Computed values

bare (-111) surface of monoclinic ZrO2, ligand transfer O* + BBr3 → O-BBr2* + Br*, which hands Br to a top Zr atom (originally bonded to 6 O), surface unit cell of 1.33 nm² by r2SCAN+rVV10 (remark: not checked against measurements; the ligand ends on another atom) => product energy with respect to the separated reactants -3.35 eV
TaNI3* + H* → TaNI2* + HI* on the N-terminated ε-TaN(10-11) surface by RPBE//rev-vdW-DF2 (remark: this method puts whole depositions too far uphill) => reaction energy at infinite separation of the adsorbed species 1.90 eV
the reaction Al(C2H5)Cl* → Al(C2H5)* + Cl* on Al/Ru-terminated RuAl(110) by r2SCAN+rVV10//rev-vdW-DF2 (remark: this method puts whole depositions too far uphill; the slab's lower magnetic state isn't used) => reaction energy at infinite separation of the adsorbed species -0.05 eV
bare Rh(111), reaction SiMe3(NMe2) → SiMe3* + NMe2* (dissociative adsorption), 0.99 nm² cell by rev-vdW-DF2//r2SCAN+rVV10 (remark: not checked against measurements; its electronic state is in doubt; r2SCAN+rVV10's magnetism here may be an artefact) => reaction energy ΔE, separated reactants → product, at the most favorable site found -1.56 eV
surface reaction Al(C2H5)I* → Al(C2H5)* + I* over θ-CuAl2(101) (Al/Cu termination) by optB88-vdW//rev-vdW-DF2 (remark: this method puts whole depositions too far uphill) => reaction energy at infinite separation of the adsorbed species -0.03 eV
hydroxylated α-cristobalite SiO2(101) (single silanols, 4.9 OH/nm²), reaction In-O-H* + ZnEt2 → In-O-ZnEt* + C2H6 (next cycle's ligand exchange; following O-H* + InMe3 → O-InMe2* + CH4 and then O-InMe2* + H2O → O-InMe(OH)* + CH4 and then O-InMe(OH)* + H2O → O-In(OH)2* + CH4; the grafted In is bonded to one O and one OH of the surface), 1.63 nm² surface cell by r2SCAN+rVV10 (remark: not checked against measurements; other bonds change too; the starting surface has a lower form) => net energy change from isolated reactants to isolated products -1.50 eV, pre-desorption reaction energy E_rxn (vs. separated reactants) -1.69 eV, desorption energy E_des of the gaseous product 0.20 eV
mono-Cl-terminated Si(100)-(2×1) (one Cl bonded to each dimer atom), etch step (*Si)2(*SiCl)SnCl + Cl(g) → Sn-Cl-Si, with the radical bridging the two atoms whose bond has parted (Cl• breaking the Sn-Si back bond, from the Sn side; Sn in place of the reacting Si atom), surface unit cell of 1.18 nm² by rev-vdW-DF2//r2SCAN+rVV10 (remark: not checked against measurements; other bonds change too; without the halogen atom's spin-orbit coupling) => product energy with respect to the separated reactants -1.42 eV
the reaction cyclo[CH(SiCl)CHCHCHCH]* → (Cp)* + SiCl* on Sc/Si-terminated ScSi(010) (axes c < a < b) by optB88-vdW//rev-vdW-DF2 (remark: not checked against measurements; a bond is so stretched that an adsorbate may be little more than its pieces) => reaction energy at infinite separation of the adsorbed species -2.17 eV